| Compound | Case | Functional | Remark | Result |
|---|---|---|---|---|
| O diffusion in tetragonal MoSi2 from the subsurface toward the Si-terminated (112) facet | 8 O adatoms per cell (9.7 nm⁻²), the most weakly bound one resurfacing from its preferred site at most 2.15 Å deep to its preferred surface site while the rest remain adsorbed | r2SCAN+rVV10 on rescaled rev-vdW-DF2 geometries | not checked against measurements; the layer reconstructs the surface, and other reconstructions may be lower; a whole plane shifted sideways, so it may depend on the slab's size; metastable, as a structure with a displaced host atom lies over 1 eV lower | overall barrier (without zero-point energy) 0.42 eV |
| F-terminated α-Al2O3(0001) (10.2 F/nm²) | ligand transfer F* + Al(CH3)3 → CH3* + AlF(CH3)2, which hands CH3 to a top Al atom (originally bonded to 2 O and 2 F), surface unit cell of 1.37 nm² | HSE06-D3(BJ)//r2SCAN+rVV10 | r2SCAN+rVV10 missed its lab check on barriers; a higher saddle may lie on the way; a more strongly bound state lies off this path; the saddle may be that of another motion; the starting site has a lower form | overall barrier (largest rise from any state to a later one, desorption included) 1.13 eV |
| ZrO2(-111) (monoclinic, fluorinated surface, 18.0 F/nm²) | ligand transfer F* + HCOOH → HCOO* + HF, which hands HCOO to a top Zr atom (originally bonded to 5 F and 3 O), surface unit cell of 1.33 nm² | rev-vdW-DF2//r2SCAN+rVV10 | r2SCAN+rVV10 missed its lab check on barriers; the product has a lower form; the starting site has a lower form; the surface is metastable, as it has a lower form | overall barrier (largest rise from any state to a later one, desorption included) 1.33 eV |
| outward fluorine transport at the (111)-oriented palladium surface | the most weakly bound atom of an adsorbed layer of 5.0 F atoms/nm² (3 per cell), with the others left on the surface, from its most stable site 2.15 to 4.3 Å deep to that on the surface | r2SCAN+rVV10 on rescaled rev-vdW-DF2 geometries | not checked against measurements; a host atom moved far off its site; the saddle leads to a state with a displaced host atom | overall barrier (without zero-point energy) 0.81 eV |
| near-surface diffusion of C away from the bulk in Si/Ti-terminated Ti5Si3(0001) | 2.1 C nm⁻², initial state: lowest-energy site 2.15–4.3 Å deep, final state: lowest-energy site ≤ 2.15 Å deep | RPBE on rescaled rev-vdW-DF2 geometries | not checked against measurements | overall barrier (without zero-point energy) 3.23 eV |
| H-terminated Ge(100)-(2×1) (one H per dimer atom) | etch step (*Ge)2(*GeH)GeH + Br(g) → (*Ge)2(*GeH)Ge• + HBr(g) (Br• taking H), 1.28 nm² supercell | HSE06-D3(BJ)//r2SCAN+rVV10 with a CCSD(T) cluster correction | this method missed its lab check on barriers; no saddle was found; semilocal DFT tends to lower or remove radicals' barriers; the barrier from the intact adsorbed state is unknown; the path is probably at a poor site | overall barrier (largest rise from any state to a later one, desorption included) 0.22 eV |
| outward diffusion of H at the Mo(111) surface | the most weakly bound atom of an adsorbed layer of 15.5 H atoms/nm² (8 per cell), with the others left on the surface, from its most stable site 2.15 to 4.3 Å deep to that up to 2.15 Å deep | r2SCAN+rVV10 on rescaled rev-vdW-DF2 geometries | not checked against measurements; the saddle leads to a state with another adatom moved | overall barrier (without zero-point energy) 0.27 eV |
| amorphous Ta2O5 surface with a coverage of 4.7 OH/nm² | etch step *Ta + *OH + HF(g) → *Ta-F + H2O(g) (HF turning OH into H2O), Ta site with six starting O neighbours at 1.90, 1.90, 1.90, 2.04, 2.09, 2.10 Å, cell area 1.27 nm² | HSE06-D3(BJ)//r2SCAN+rVV10 | not checked against measurements; a better way to the gas may need less; a higher saddle may lie on the way; one patch of a glass that a learned potential made; other bonds change too; the saddle covers only a later part of the step; the surface is metastable, as it has a lower form | overall barrier (largest rise from any state to a later one, desorption included) 1.44 eV |
| amorphous SiO2 (4.1 OH/nm²) | etch step (*O)2Si(OH)2 + HF(g) + H2O(g) → (*O)SiF(OH)2 + *OH + H2O(g) (HF breaking the Si-O back bond, with H2O as the proton's relay), Si site with initial Si–O bond lengths of 1.60, 1.63, 1.64 and 1.64 Å, cell area 1.45 nm² | ωB97M-V//r2SCAN+rVV10 | r2SCAN+rVV10 missed its lab check on barriers; a better way to the gas may need less; one patch of a glass that a learned potential made; one site of one small amorphous model; the surface is metastable, as it has a lower form | overall barrier (largest rise from any state to a later one, desorption included) 0.82 eV |
| inward sulfur diffusion at IrSi(011) (Si-terminated) | axis order b < a < c, 1.3 nm⁻² of S, most stable site (depth ≤ 2.15 Å) to most stable site (depth 2.15–4.3 Å) | r2SCAN+rVV10 on rescaled rev-vdW-DF2 geometries | not checked against measurements; metastable, as a structure with a displaced host atom lies over 1 eV lower; a whole plane shifted sideways, so it may depend on the slab's size | overall barrier (without zero-point energy) 1.49 eV |
| (0001) facet of LaF3 | ligand transfer F* + SiF2Cl2 → Cl* + SiF3Cl, which hands Cl to a top La atom (originally bonded to 9 F), surface unit cell of 1.33 nm² | r2SCAN+rVV10 | this method missed its lab check on barriers; a higher saddle may lie on the way; a more strongly bound state lies off this path; other bonds change too | overall barrier (largest rise from any state to a later one, desorption included) 0.55 eV |
| B penetration into CoAl(110) (Al/Co termination) | starting at the energetically preferred surface site and ending at the preferred site in the first 2.15 Å below the surface, 1.5 B atoms/nm² | r2SCAN+rVV10 on rescaled rev-vdW-DF2 geometries | not checked against measurements; the slab may have a lower magnetic state | overall barrier (without zero-point energy) 1.91 eV |